Simulation summary

[rev-vdW-DF2] reaction Sc(Me-amd)3(g) + 3/2 [AlH(CH3)2]2(g) → Al3Sc(s) + 3 CH3CHNCH3(g) + 3/2 C2H4(g) + 3 HCN(g) + 3 H2(g) + 3 CH4(g), Me-amd: N,N'-dimethylacetamidinate (remark: this method missed its lab check, putting depositions too far uphill): Gibbs free energy of reaction at 300 °C and 1 bar partial pressure of each gas = -0.52 eV